Calculations on Cs2Pd2PtSe4 in Fmmm, orthorhombic with DFT-r2SCAN yield an energy of mixing ΔE_mix (reference states: Cs2Pd3Se4 and Cs2Pt3Se4, both in space group Fmmm) of -3.746 meV per atom.